- free-standing HfO2 slab (parent phase: monoclinic P21/c, orientation: (011), cation layers: 6), bare: one-shot HSE06 on r²SCAN+rVV10 orbitals and geometries (remark: this method missed its lab check; the k-mesh can miss a band edge) ionization energy from the bulk VBM averaged over both surfaces 7.09 eV